{"compound": "Al1 Ge1 Sc1", "space_group": "Cmcm", "method": "DFT (r2SCAN)", "first-neighbor distance r(Al–Ge) [Å]": 2.66, "first-neighbor distance r(Sc–Ge) [Å]": 2.77}
{"compound": "Au4 Ca2 Cu1 Si3", "space_group": "P-4m2", "method": "DFT (r2SCAN)", "first-neighbor distance r(Au–Si) [Å]": 2.40, "first-neighbor distance r(Cu–Au) [Å]": 2.52, "first-neighbor distance r(Ca–Si) [Å]": 3.28}
{"compound": "N1 S5 Y6", "space_group": "C2/m", "method": "DFT (r2SCAN)", "first-neighbor distance r(Y–N) [Å]": 2.49, "first-neighbor distance r(Y–S) [Å]": 2.71}
{"compound": "As2 Cu1 Ti1", "space_group": "P4/nmm", "method": "DFT (r2SCAN)", "first-neighbor distance r(Cu–As) [Å]": 2.50, "shortest As–As bond length [Å]": 2.60, "first-neighbor distance r(Ti–As) [Å]": 2.69}
{"compound": "Mg1 Pd2 Sr2", "space_group": "Fdd2", "method": "DFT (r2SCAN)", "first-neighbor distance r(Mg–Pd) [Å]": 2.66, "first-neighbor distance r(Sr–Pd) [Å]": 3.20}
{"compound": "CaAlSi", "space_group": "I41md", "method": "DFT (r2SCAN)", "first-neighbor distance r(Al–Si) [Å]": 2.43, "first-neighbor distance r(Ca–Al) [Å]": 3.24}
{"compound": "In2 La5 Pt1", "space_group": "Pbam", "method": "DFT (r2SCAN)", "first-neighbor distance r(La–Pt) [Å]": 2.86, "first-neighbor distance r(La–In) [Å]": 3.36}
{"compound": "C24H38Cu4I6N4O4", "space_group": "P-1", "method": "r2SCAN+rVV10", "shortest Cu–Cu bond length [Å]": 2.41, "first-neighbor distance r(Cu–I) [Å]": 2.54}
{"compound": "C15H12ClN5O", "space_group": "P21", "method": "r2SCAN+rVV10", "first-neighbor distance r(C–Cl) [Å]": 1.74}
{"compound": "Au1 Pd1 Rh2 Sc4", "space_group": "R-3m", "method": "DFT (r2SCAN)", "first-neighbor distance r(Sc–Rh) [Å]": 2.79, "first-neighbor distance r(Sc–Pd) [Å]": 2.80, "first-neighbor distance r(Sc–Au) [Å]": 2.85}
{"compound": "B6 Nb2 Ti1 V2", "space_group": "Cmmm", "method": "DFT (r2SCAN)", "shortest B–B bond length [Å]": 1.76, "first-neighbor distance r(V–B) [Å]": 2.25, "first-neighbor distance r(Nb–B) [Å]": 2.35, "first-neighbor distance r(Ti–B) [Å]": 2.38}
{"compound": "Ag1 Cl1 Se1", "space_group": "C2/m", "method": "r2SCAN+rVV10", "shortest Se–Se bond length [Å]": 2.23, "first-neighbor distance r(Ag–Cl) [Å]": 2.58}
{"compound": "Ac2 Cr1 Mg1 O6", "space_group": "P2_1/c", "method": "r2SCAN+U", "first-neighbor distance r(Cr–O) [Å]": 1.89, "first-neighbor distance r(Mg–O) [Å]": 2.02, "first-neighbor distance r(Ac–O) [Å]": 2.61}
{"compound": "Au1 Sc1 Zn1 Zr1", "space_group": "Pmm2", "method": "DFT (r2SCAN)", "first-neighbor distance r(Sc–Au) [Å]": 2.81, "first-neighbor distance r(Sc–Zn) [Å]": 2.85, "first-neighbor distance r(Zr–Zn) [Å]": 2.90}
{"compound": "Ni1 Rh1 Zn1 Zr1", "space_group": "I-4m2", "method": "DFT (r2SCAN)", "first-neighbor distance r(Ni–Zn) [Å]": 2.69, "first-neighbor distance r(Zr–Ni) [Å]": 2.69, "first-neighbor distance r(Zr–Rh) [Å]": 2.69}
{"compound": "Ca1 Cl6 Cs1 Tm1", "space_group": "P312", "method": "r2SCAN+rVV10", "first-neighbor distance r(Tm–Cl) [Å]": 2.60, "first-neighbor distance r(Ca–Cl) [Å]": 2.72, "first-neighbor distance r(Cs–Cl) [Å]": 3.43}